Calculations on a nanosheet of InSbSeTe2 (+1% biaxial strain in its plane) with DFT (PBE) yield an average nearest-neighbor distance of 2.958 Å, a vertical height h between the lowest and highest atoms of 6.757 Å, a shortest center-to-vertex distance in the Sb coordination polyhedron of 3.000 Å and a longest Sb bond length in the first coordination shell of 3.036 Å.

Calculations on NbSnS3Se (P3m1) with DFT-LDA yield a near-Fermi-level density of states (DOS, window half-width ≈ 0.2 eV) of 0.531 states/eV per atom.

With DFT (PBE), we obtain for CsOs2O6 (Fd-3m) (+3% biaxial strain in the (001) plane, other dimensions held) a near-Fermi-level density of states (DOS, window half-width ≈ 0.4 eV) of 0.677 states/eV per atom, a strain energy per atom of 25.37 meV atom⁻¹ and a mean in-plane stress σ∥ (positive = tensile) of 8.452 GPa.

Calculations on MgTe3 (P-421m) (-1% biaxial strain in the (001) plane) with PET-MAD-S 1.6 (machine-learned potential) (remark: without LO-TO splitting) yield a top zone-centre optical mode of 250 cm⁻¹.

With DFT (PBEsol), we obtain for a nanosheet of SnSSe an electron affinity χ of 5.35 eV.

Calculations on spinel mercury chromium sulfide (+1.5% uniaxial strain along [001], other dimensions held) with CHGNet 0.3.0 (machine-learned potential) yield a strain energy per atom of 1.252 meV atom⁻¹ and a longitudinal stress in uniaxial tension (+) or compression (−) of 1.388 GPa.

Calculations on MgZn3Se4 (P3m1) with DFT (PBE) yield a mass density of 4.555 g/cc, an average nearest-neighbor distance of 2.496 Å, an a-axis length of 4.097 Å, a cell length c of 13.45 Å and an avg. NN distance at the Se site (4 neighbors) of 2.514 Å.

With r2SCAN meta-GGA, we obtain for SbB2N3 (C2/m) (remark: doubtful) a me* of 0.33 mₑ.

With DFT (PBEsol), we obtain for BaAg2TiSe4 (I222) a cell volume per atom of 26.0 A^3/atom.

Calculations on BaLaFe2O6 (Fm-3m) (spins ferromagnetic) with RPBE yield a calculated E_gap of 0.00 eV.

Calculations on HgP2 (P43212) with GLLB-SC (remark: doubtful) yield a hole effective mass mh* harmonically averaged over directions of 0.820 mₑ.

With DFT-LDA, we obtain for Ge2Ga2Te5 (P-3m1) (+1.2% biaxial strain in the (0001) plane) (remark: doubtful: the k-mesh, or the interpolation on it, may be too coarse) a near-Fermi-level density of states (DOS, window half-width ≈ 0.2 eV) of 0.340 states/eV per atom.